gold copper aluminum sulfide AuCu2AlS4 (space group I-42m) | SOGGA | electronic DOS in a window of about ±0.4 eV centered on the Fermi energy 0.599 states/eV per atom
Ti5Si3 (pentatitanium trisilicide) (space group P63/mcm), substitutional vanadium on the titanium site (8-fold site), 1 out of 30 | DFT-HSE06 | electronic DOS in a window of about ±0.4 eV centered on the Fermi energy 0.405 states/eV per atom
Ir-Rh-Zn compound IrRh6Zn (space group P4/mmm), neutral Ir_Zn, periodic cell with 32 atoms | DFT-r2SCAN | electronic DOS in a window of about ±0.4 eV centered on the Fermi energy 1.022 states/eV per atom
Ta-Nb-Ru compound Ta2NbRu (space group Fm-3m) | LDA (VWN) | electronic DOS in a window of about ±0.4 eV centered on the Fermi energy 0.648 states/eV per atom
BaPtPd2Ga4 (space group R-3m) | DFT-PBEsol | electronic DOS in a window of about ±0.4 eV centered on the Fermi energy 0.384 states/eV per atom
NbO (niobium(II) oxide) (space group Pm-3m), Li_Nb, with 16.7% lithium | DFT (LDA) | electronic DOS in a window of about ±0.4 eV centered on the Fermi energy 0.394 states/eV per atom
Sr-Mg-Ga-Sn compound Sr2Mg3GaSn4 (space group P-4m2) | HISS | electronic DOS in a window of about ±0.4 eV centered on the Fermi energy 0.201 states/eV per atom
Ni-Au-Cu-Sn compound Ni2Au3CuSn6 (space group P-31m) | AM05 | electronic DOS in a window of about ±0.4 eV centered on the Fermi energy 0.406 states/eV per atom
Mg-Sc-Ni compound Mg4Sc5Ni (space group P4/mmm) | WC | electronic DOS in a window of about ±0.4 eV centered on the Fermi energy 1.032 states/eV per atom
Ca-V-Ga compound CaV2Ga4 (space group I4/mmm) | DFT-r2SCAN | electronic DOS in a window of about ±0.4 eV centered on the Fermi energy 0.610 states/eV per atom
Nb2SC MAX phase (space group P63/mmc), neutral N_i, periodic cell with 32 atoms | rSCAN | electronic DOS in a window of about ±0.4 eV centered on the Fermi energy 0.430 states/eV per atom
Ca-Pd-In compound CaPdIn5 (space group P4/mmm), neutral In_Ca, periodic cell with 28 atoms | DFT-r2SCAN | electronic DOS in a window of about ±0.4 eV centered on the Fermi energy 0.366 states/eV per atom
CaAg6Ga4 (space group P-6m2) | MS1 | electronic DOS in a window of about ±0.4 eV centered on the Fermi energy 0.346 states/eV per atom
Sc8CN3S3 (space group R-3m) | DFT (LDA) | electronic DOS in a window of about ±0.4 eV centered on the Fermi energy 0.390 states/eV per atom
L12 CrPt3 (space group Pm-3m), Ge substituting for Pt, 8.33% Ge | DFT-PBEsol | electronic DOS in a window of about ±0.4 eV centered on the Fermi energy 0.865 states/eV per atom | spin polarisation of the electronic states near the Fermi level 71.94 % | total spin magnetic moment of the cell 12.46 μ_B | largest atomic spin magnetic moment 2.916 μ_B
Cu5Zn2Ga (space group I4/mmm) | DFT-PBEsol | electronic DOS in a window of about ±0.4 eV centered on the Fermi energy 0.277 states/eV per atom
Rh-Pt compound Rh7Pt (space group Fm-3m), Zn_Pt, 1 out of 4 | DFT-PBEsol | electronic DOS in a window of about ±0.4 eV centered on the Fermi energy 1.362 states/eV per atom
Zr-Ir-Pt-Ag compound Zr4IrPt7Ag4 (space group C2), far configuration | MS-B86bl | electronic DOS in a window of about ±0.4 eV centered on the Fermi energy 0.371 states/eV per atom
Zr3TiN4 (space group Cmmm), neutral Ti vacancy, 32-atom cell | r2SCAN+SOC | electronic DOS in a window of about ±0.4 eV centered on the Fermi energy 0.309 states/eV per atom
ZrHfCTe (space group P-3m1), neutral Hf_Zr, periodic cell with 32 atoms | OFR2 | electronic DOS in a window of about ±0.4 eV centered on the Fermi energy 0.263 states/eV per atom
magnesium copper tin selenide MgCu2SnSe4 (space group P-42m), S_Se, 1 out of 16 | DFT-PBEsol (remark: doubtful: the average over energy may be far from the value at the Fermi level itself, and can even change the other way) | electronic DOS in a window of about ±0.4 eV centered on the Fermi energy 0.213 states/eV per atom
antiperovskite ZnNi3C, Mg_Zn, 1 out of 8 | DFT-r2SCAN | electronic DOS in a window of about ±0.4 eV centered on the Fermi energy 0.607 states/eV per atom
IrB (iridium monoboride) (space group Pnma), (010) surface plane, 5.7 Å thick film | DFT-r2SCAN | electronic DOS in a window of about ±0.4 eV centered on the Fermi energy 0.280 states/eV per atom
SrLaPt2P2 (space group P63/mmc) | DFT-PBEsol | electronic DOS in a window of about ±0.4 eV centered on the Fermi energy 0.356 states/eV per atom
Zr-Ru compound ZrRu17 (space group C2/m), pair in the close arrangement | optB88-vdW | electronic DOS in a window of about ±0.4 eV centered on the Fermi energy 0.905 states/eV per atom
hafnium zirconium tantalum nitride Hf3Zr3TaN8 (space group R-3m), neutral V_N (5-fold site), periodic cell with 30 atoms | DFT-r2SCAN | electronic DOS in a window of about ±0.4 eV centered on the Fermi energy 0.275 states/eV per atom
Ir-Pt compound Ir2Pt (space group I4/mmm), Pd_Pt, 1 out of 9 | DFT-r2SCAN | electronic DOS in a window of about ±0.4 eV centered on the Fermi energy 1.156 states/eV per atom
zirconium manganese antimonide Zr10MnSb5 (space group C2), neutral V_Sb (next to 10 Zr), periodic cell with 32 atoms | r2SCAN+rVV10 | electronic DOS in a window of about ±0.4 eV centered on the Fermi energy 0.820 states/eV per atom | spin polarisation of the electronic states near the Fermi level 5.02 % | total spin magnetic moment of the cell 5.28 μ_B | largest atomic spin magnetic moment 3.644 μ_B
Hf-V-Bi compound Hf6VBi2 (space group P31m), Cd_Bi, 1 out of 6 | OFR2 | electronic DOS in a window of about ±0.4 eV centered on the Fermi energy 0.799 states/eV per atom
Hf2CoAl8 (space group Cmmm), Pb substituting for Al (site 1 of 3), 1 in 24 | SOGGA | electronic DOS in a window of about ±0.4 eV centered on the Fermi energy 0.392 states/eV per atom
calcium iridium germanide Ca3Ir4Ge4 (space group I-43m), neutral B_i, periodic cell with 33 atoms | optB88-vdW | electronic DOS in a window of about ±0.4 eV centered on the Fermi energy 0.339 states/eV per atom
Ti3MnFe2 (space group P4/mmm), neutral Mn-on-Fe antisite, 24-atom cell | SOGGA11 | electronic DOS in a window of about ±0.4 eV centered on the Fermi energy 0.754 states/eV per atom | spin polarisation of the electronic states near the Fermi level -15.33 % | total spin magnetic moment of the cell 1.944 μ_B | largest atomic spin magnetic moment 0.478 μ_B